Calculated properties

| compound | symmetry | system | functional | remark | result |
|---|---|---|---|---|---|
| ZnSO4 | Pnma | V_Zn^0, Zn-rich limit | DFT (r2SCAN) | - | defect formation energy 6.9 eV |
| OsSbSe | P2_1/c | Cl_Se | DD-RSH-CAM | further charges may be stable | ε(+/0) − E_v 0.84 eV; donor ionization energy (+/0) 0.78 eV; acceptor ionization energy (0/-) 1.03 eV; E_c − ε(0/-) 0.59 eV |
| NiCu3 | Cmmm | (001) surface plane, half a layer of NiCu termination above 2 Cu | DFT (r2SCAN) | - | outward shift δz of outer Ni atoms with respect to mid-slab -0.23 angstrom; outward shift δz of outer Cu atoms with respect to mid-slab -0.14 angstrom |
| Sc4SeS5 | C2/m | Mg_Sc, 4i site at (0.49, 0, 0.73), under the growth conditions most favorable for the defect | r2SCAN with HSE06 band edges | further charges may be stable | formation energy for E_F in the middle of the band gap 0.63 eV |
| wurtzite AlN | P63mc | C on N's site next to Y on Al's site | hybrid DFT (HSE06) | - | spin magnetic moment in the +3 charge state 0 Bohr magnetons; spin magnetic moment in the 0 charge state 1 Bohr magnetons; spin magnetic moment in the -1 charge state 0 Bohr magnetons |
| ZnIn2SnP4 | I-42m | - | r2SCAN with HSE06 band edges | - | p-type Fermi-level pinning energy relative to the valence band maximum 0.37 eV; n-type Fermi-level limit below the conduction band edge 0.18 eV |
| BiInTe2 | R-3m | - | r2SCAN+rVV10 | - | ΔH_f -0.3 eV/atom |
| ScFe4Al8 | I4/mmm | (100) surface plane, ScAl4 termination above Al | DFT (r2SCAN) | - | work function 4.5 eV |